DFT results

1. Bi1 O5 Pb1 V1 [P-1, No. 2]: r2SCANh calculated VBM–CBM gap 3.82 eV